First-principles data

(0001)-oriented α-Al₂O₃ with a hydroxylated surface (15.3 bridging OH sites/nm²), ordered monolayer of the aminosilane C16H34F3NSi (O-H* + R-SiMe2(NMe2) → O-SiMe2R* + HNMe2, R = 12,12,12-trifluorododecyl), packing density 3.41 molecules/nm², 2 per supercell by rev-vdW-DF2 (remark: this kind of calculation missed its lab check; such changes were mostly too negative) -> Φ_coated − Φ_uncoated (step in E_vac at zero band bending) 2.14 eV
monoclinic ZrO2 in P21/c, F on O's site next to interstitial F, charge -1, spin 1/2, on the O site with 3 Zr at a mean 2.09 Å, about C1 symmetry, nucleus: Zr with 7 O at 2.07 to 2.32 Å, 3.37 Å from the atom with the most spin by DD-PBE0 on HSE06 geometries (remark: hardly checked against measurements for such a metal; the orbital term is left out, and may be large; the isotropic part lacks core polarization) -> Zr-91 spin-dipolar hyperfine constant A_dip (A∥ = A_iso + 2A_dip) 2.44 MHz
wurtzite AlN in P63mc, Sc on Al's site next to a vacancy of Al, net spin 2 μB at charge +1 and 3 μB at charge 0, in a metastable form at charge 0 by DD-r²SCAN + one-dimensional multiphonon theory with HSE06 coupling (remark: the spin is unsure; may be a broken-symmetry spin state; the pair isn't bound at some charges; the carrier changes its orbital on the way; such values missed their lab check badly, and real capture can be far faster) -> hole capture cross section by direct multiphonon emission at room temperature for the defect in charge state 0 1.7e-17 cm²
NiSi2 in Fm-3m, Hf migration by the vacancy mechanism, on Ni's site, paired with a vacancy of Ni, rich limits set by the pure elements or spontaneous vacancies, ignoring other compounds by optB86b-vdW on r²SCAN geometries (remark: the same calculation in r2SCAN missed its lab check; diffusion in real samples may be far faster) -> diffusion activation energy at the equilibrium vacancy concentration under Ni-rich conditions 3.67 eV, diffusion activation energy at the equilibrium vacancy concentration under Si-rich conditions 2.69 eV